{"compound": "Na2O2", "space_group": "Cmce", "system": "(101) surface", "method": "PBEsol", "surface energy per unit area [J/m²]": 0.53}